ordered Cd₀.₈Hg₀.₂Se₀.₄Te₀.₆ (Imm2)
functional: PET-OMAD-S (machine-learned potential)
remark: without LO-TO splitting
top optical phonon: 174 cm-1

SnGeC₃ (R3m)
functional: DFT (r2SCAN)
density: 6.009 g/cm³
mean distance to the nearest neighbour: 1.914 Å
lattice constant a: 3.289 Å
lattice constant c: 40.24 Å
mean distance from the C site to its 4 nearest neighbours: 1.992 Å